First-principles data

The (010) facet of monoclinic Na₂CoRuO₄ (sodium cobalt ruthenium oxide) (C2/m) (4.5 Å film) was studied in DFT (PBE), where its surface energy γ equals 0.99 J/m2.

Within MACE-MPA-0 (machine-learned potential), the tetragonal Ti-Au compound TiAu₂ (110) surface (I4/mmm) (9.7 Å film) is found to have a surface energy γ of 1.09 J/m2.

Within revPBE, the antifluorite Na₂Te (111) surface (12.3 Å film) (remark: doubtful: it includes the strain energy of another functional's geometry) is found to have a surface energy γ of 0.12 J/m2.

The (001) surface of η-AuSn4 (Ccce) (13.1 Å film) was studied in MACE-MPA-0 (machine-learned potential), where its surface energy γ equals 0.38 J/m2.

Within RPBE, the (112̄0) facet of rhombohedral Ga₂Te₃ (gallium telluride) (R3̄m) (8.1 Å film) (remark: doubtful: it includes the strain energy of another functional's geometry) is found to have a surface energy γ of -0.21 J/m2.

The (10-10) surface of Li5Mg (P-62m) (9.1 Å film) was studied in SevenNet-0 (machine-learned potential), where its surface energy γ equals 0.37 J/m2.

Within MACE-MPA-0 (machine-learned potential), the rhombohedral Fe-Ni compound Fe₅Ni (112̄0) surface (R3̄m) (7.8 Å film) is found to have a surface energy γ of 0.63 J/m2.

the vacancy-ordered double perovskite Rb₂PdCl₆ (111) surface (11.4 Å film) was studied in SCAN (remark: doubtful: it includes the strain energy of another functional's geometry), where its surface energy γ equals 0.11 J/m2.

the hexagonal Mg-Zn-In compound Mg₃ZnIn₂ (010) surface (P6̄2m) (5.0 Å film) was studied in PET-MAD-S 1.6 (machine-learned potential), where its surface energy γ equals 0.65 J/m2.

The (010) facet of lautite (CuAsS) (Pnma) (5.6 Å film) was studied in PBE+D3(BJ) (remark: doubtful: it includes the strain energy of another functional's geometry), where its surface energy γ equals 0.75 J/m2.

Within PET-MAD-S 1.6 (machine-learned potential), the (110) facet of tetragonal Sc₃In₂N₅ (scandium indium nitride) (I4/mmm) (9.1 Å film) is found to have a surface energy γ of 1.17 J/m2.

The (110) surface of rock-salt YBi (Fm-3m) (13.2 Å film) was studied in PET-OMat-S (machine-learned potential), where its surface energy γ equals 0.89 J/m2.